Calculations on a neutral Mg vacancy in Mg2Ag6Al (P42/mnm) with r2SCAN yield a change in net magnetic moment per vacancy of 0.00 Bohr magnetons.
With r2SCAN, we obtain for a neutral V(N) center in orthorhombic HfZr2N2 (Immm) a change in net magnetic moment per vacancy of 0.00 Bohr magnetons.
With r2SCAN, we obtain for a neutral V(N) center in monoclinic Ba3Ge2N2 (P21/m) a change in net magnetic moment per vacancy of 0.00 Bohr magnetons.
With r2SCAN, we obtain for a neutral V(N) center in hexagonal Hf2ZnN (P63/mmc) a change in net magnetic moment per vacancy of 0.00 Bohr magnetons.
Calculations on a neutral Cd vacancy in ilmenite CdTiO3 (R-3) with r2SCAN yield a change in net magnetic moment per vacancy of 0.00 Bohr magnetons.
With r2SCAN, we obtain for a neutral V(N) center in rhombohedral HfTi3N4 (R-3m) a change in net magnetic moment per vacancy of 0.00 Bohr magnetons.
With r2SCAN, we obtain for a neutral V(Zn) center in hexagonal ZnWN2 (P63/mmc) a change in net magnetic moment per vacancy of 0.00 Bohr magnetons.
With r2SCAN+U, we obtain for a neutral O vacancy in Gd2Ru2O7 (Fd-3m) a change in net magnetic moment per vacancy of 0.00 Bohr magnetons.